Computed values

Within HISS, an O vacancy near the interface of amorphous ZrO2 on amorphous Al2O3 (0.1 Å into the amorphous Al2O3 from interface 1, at a site bonded to 2 Al + 1 Zr) (remark: one site in one model; the glass itself may hold the carrier; the same calculation in HSE06 missed its lab check) is found to have a thermodynamic transition level ε(0/-1) relative to the valence band maximum of amorphous ZrO2 of 5.28 eV.